Computed values

Q: What does LAK on r²SCAN geometries give for an O atom (bonded to 3 In and 1 Ga; 3.03 Å from the defect) at an O vacancy holding one H (charge -1; as H on metal; the missing O was bonded to 1 In, 1 Ga and 1 Zn; nearest metals Ga at 1.6 Å, In at 1.9 Å, Zn at 1.9 Å, Ga at 3.2 Å and In at 3.5 Å) in a-InGaZnO4 (cooling rate 3 K/ps) (remark: such values missed their lab check; a learned potential made the glass; metals trap two of the electrons, and in HSE06 such forms are almost never as stable as charge +1; includes a lasting rearrangement of the glass)?
A: The ¹⁷O quadrupolar coupling constant C_Q is 3.32 MHz.

Task: estimate the HSE06 result for Pca2₁ ZrO2 with 3.12% Y on cation sites and 1.56% Cl on anion sites (stress-free, one quasi-random Zr31YO63Cl cell, single domain, axis 1 the long one and 3 along the polarization as counted from fluorite) (remark: not checked against measurements).
Answer: piezoelectric charge constant d33 -2.0 pm/V, piezoelectric charge constant d31 -4.8 pm/V, piezoelectric charge constant d32 -2.6 pm/V, piezoelectric charge constant d15 -4.7 pm/V, piezoelectric charge constant d24 6.8 pm/V and effective piezoelectric coefficient d33,f of a clamped film along c -3.98 pm/V

Q: What does r2SCAN give for helium trapped by the aluminum vacancy in AlTiN2 (I4_1/amd) (He next to 6 N and 4 Al, one Ti atom moved from its own site to a site of Al, including the vacancy's formation, He taken from He gas, removed Al referred to the pure element) (remark: not checked against measurements)?
A: The heat of solution without zero-point correction is 2.16 eV and the ZPE-corrected solution energy is 2.28 eV.

Q: What does PBEsol give for Pb-segregated Mo(001)/TiN(001) coincidence interface (one solute atom per 0.79 nm², matched at 8:9 surface cells, rotated by 45°, TiN strained by -0.7% and -0.7%) (remark: the same calculation in r2SCAN missed its lab check; an idealized interface, with no sites tried inside the TiN)?
A: The ΔW_sep per solute atom (Rice-Wang), solute on the Mo fracture surface, negative for embrittlement is -2.38 eV.

Task: estimate the r²SCAN+rVV10 result for wurtzite GaN with 33.3% Gd on the cation sublattice ((0001) film at -2% biaxial strain, one quasi-random Ga32Gd16N48 cell, uniform polarization reversal through the layered hexagonal structure) (remark: 4f levels left out).
Answer: saddle-point volume per cation site 27.70 Å^3, c/a ratio at the transition state 1.723 and calculated band-gap energy (at the transition state) 1.38 eV

Q: What does r²SCAN+rVV10 give for a B atom (in BF2; bonded to 2 F, and to N of the surface) of reacted BF3 (split into BF2 (on N and Si) and F (on Si)) on bare (0001) β-Si3N4 (coverage 0.67 per nm²) (remark: the surface is metastable, as it has a lower form; other products may be lower)?
A: The shortest B–F bond is 1.30 Å, the distance from B to its farthest bonded F neighbor is 1.44 Å, the B–N(surf) bond length is 1.39 Å and the height above the topmost non-hydrogen atom of the adsorbate-free surface is 1.0 Å.

Task: estimate the r²SCAN-D4//ωB97X-D3(BJ) result for the reactant complex of the gas-phase oxidative addition Rh(acac)(CO) + HBr → RhH(acac)Br(CO) (singlet; acac: acetylacetonate) (remark: not checked against measurements).
Answer: enthalpy at 298 K with respect to the infinitely separated reactants -86.7 kJ/mol

Q: What does RPBE//r²SCAN+rVV10 give for the reaction Si(SCH3)3* + CH3SH(g) → Si(SCH3)4* + H* (on O) at a top Si atom (originally bonded to 4 O) on amorphous SiO2 with 1.4 free OH per nm² (1.45 nm² cell) (remark: not checked against measurements; a state is an ion pair, not a neutral adsorbed molecule; a state may be metastable; one patch of a glass that a learned potential made; the site is in a strained three-membered ring; the surface is metastable, as it has a lower form)?
A: The energy of reaction for ligand uptake is 0.74 eV.

Task: estimate the r²SCAN+rVV10 result for polar orthorhombic (Pca21) ZrO2 with Sr on 6.25% of the cation sites and Ta on 12.5% of the cation sites (stress-free, one quasi-random Zr26Ta4Sr2O64 cell).
Answer: mean BEC of Ta 6.29 e, mean BEC of Zr 5.40 e, mean BEC of Sr 2.64 e and mean BEC of O -2.67 e

Q: What does harmonic transition-state theory on rev-vdW-DF2 give for the dissociation of Ru(cyclo[CCHCHCHCHCH])(CHD)* into Ru(CHD)* and cyclo[CCHCHCHCHCH]* on the Ru(10-15) surface (chd: 1,3-cyclohexadiene) (remark: this method missed its lab check on barriers; an adsorbate's ring lies on the surface, and has nearly left its metal)?
A: The log10 of the forward rate coefficient in s⁻¹ at 200 °C is -2.5, the log10 of the forward rate coefficient in s⁻¹ at 300 °C is 0.2 and the log10 of the forward rate coefficient in s⁻¹ at 400 °C is 2.1.

Task: estimate the optB88-vdW//rev-vdW-DF2 result for H2O on Mo(110) with preadsorbed ethylbenzene (1.7 molecules/nm²) (1.75 nm² cell, PhEt: ethylbenzene) (remark: the same calculation in rev-vdW-DF2 missed its lab check on clean surfaces; the search may have missed a lower arrangement of the layer).
Answer: ΔE_ads (negative for stable adsorption) -0.58 eV

Task: estimate the PBEsol result for a free-standing (0001) nanofilm (thickness 0.79 nm) of Co (P6_3/mmc) (4 atomic layers, with 9.6 F atoms/nm² adsorbed in an ordered layer on the top face).
Answer: optimized spacing between layers 1 and 2, counted from the top surface 1.942 Å, optimized spacing between layers 2 and 3, counted from the top surface 2.030 Å and optimized spacing between layers 3 and 4, counted from the top surface 1.919 Å

Q: What does binary-encounter-Bethe (BEB) theory on G0W0 levels//ωB97X-D3(BJ) give for gaseous InEt2(hmds) (name: (bis(trimethylsilyl)amido)diethylindium (INCA-1)) (remark: not checked against measurements)?
A: The electron kinetic energy at the ionisation cross-section peak (E_peak) is 70 eV.

Task: estimate the r²SCAN ΔSCF on HSE06 geometries result for an O atom (bonded to 3 Al at 1.72 to 1.88 Å; 3.5 Å from the defect's centre; 2.8 Å into the amorphous Al2O3 from the interface) at a Ga dangling bond (backed by two As and one O) with added F (charge 0; at the interface) in a stack of Al2O3 film on a cation-terminated (001) In0.5Ga0.5As substrate (remark: atoms' shifts narrowly missed their lab check; one small model of the interface; the alloy is an ordered stand-in).
Answer: E_B − ⟨E_B⟩ for O 1s (average taken inside the amorphous Al2O3 without the defect) -1.15 eV

Task: estimate the binary-encounter-Bethe (BEB) theory on G0W0 levels//ωB97X-D3(BJ) result for gaseous Ru(dmae) (name: (2-dimethylaminoethoxo)ruthenium) (remark: not checked against measurements; a ground state's spin is unsure).
Answer: total electron-impact ionization cross section at 50 eV 25.4 Å², total electron-impact ionization cross section at 70 eV 26.5 Å², total electron-impact ionization cross section at 100 eV 25.6 Å², total electron-impact ionization cross section at 200 eV 20.3 Å², total electron-impact ionization cross section at 500 eV 12.0 Å² and total electron-impact ionization cross section at 1000 eV 7.25 Å²

Task: estimate the optB88-vdW//rev-vdW-DF2 result for the reaction 3/2 ScCp2Cl(g) + 11/2 SiH2I2(g) → ScSi(s) + 1/2 ScCl3(g) + 2 SiHI3(g) + 5/2 SiI2(g) + 15/2 C2H2(g) + 9/2 H2(g) (remark: this method missed its lab check, putting depositions too far uphill).
Answer: electronic energy change of the reaction, ΔE 20.99 eV, reaction free energy ΔG(T = 200 °C, p_i = 1 bar for each gas) 12.81 eV, reaction free energy ΔG(T = 300 °C, p_i = 1 bar for each gas) 11.30 eV and reaction free energy ΔG(T = 400 °C, p_i = 1 bar for each gas) 9.77 eV